Simulation summary

compound & symmetry & system & method & remark & result & experimental value \\
\hline
ordered Mg$_{0.25}$Hg$_{0.25}$Zn$_{0.5}$Te$_{0.25}$Se$_{0.75}$ & Cm, no. 8 & +3% (001) biaxial strain, out-of-plane dimension fixed & DFT-PBEsol & - & calculated band gap 0.66 eV & - \\
V2Hf2O7 & C2/m & - & DFT (LDA) & doubtful: it includes the strain energy of another functional's geometry & formation energy per atom -3.04 eV/atom & - \\
Zn$_{5}$In$_{2}$O$_{8}$ & I$\bar{4}$m2, no. 119 & - & GAM & - & calculated band gap 0.50 eV & Zn5In2O8 (R-3m): optical gap 3.12 eV (film, optical absorption) \\
GaNbO$_{4}$ & Cmmm, no. 65 & - & PET-OMat-S (machine-learned potential) & - & G$_{Hill}$ 92.48 GPa; Young's modulus E in the Hill approximation 235.3 GPa; VRH Poisson's ratio 0.272; polycrystalline longitudinal sound velocity 7.340 km/s; transverse elastic wave velocity in the polycrystal 4.106 km/s; θ$_{D}$ from elastic constants 604.0 K & - \\